CuInSn in R-3m by HSE03 => computed electronic band gap 0.00 eV
MoVC in I-42d by LDA => computed electronic band gap 0.00 eV [experiment: MoVC (hexagonal): band gap = 0 eV (a metal, no gap)]
AsSeI in P21/m by CAM-B3LYP => computed electronic band gap 3.88 eV
MgCd5S6 (magnesium cadmium sulfide) in Cm, biaxial ε∥ = -1.2%, (010) plane by DD-RSH-CAM => computed electronic band gap 3.03 eV